- BeSe in Pmmn: r2SCAN, with faces that a learned potential relaxed and DFT didn't formation energy of a 5 nm particle, from slabs that a learned potential relaxed and DFT didn't -0.806 eV per atom
- B$_{8}$N$_{8}$O$_{6}$Ti$_{3}$ in P$\bar{3}$, (0001) surface: DFT-r2SCAN ionization energy 6.1 eV
- BaMgSn in P4/nmm: DFT-r2SCAN volume 33 Å³/atom
- Zn18GaHf5Zr15N40 in P1: DFT-r2SCAN energy of formation -1.1 eV/atom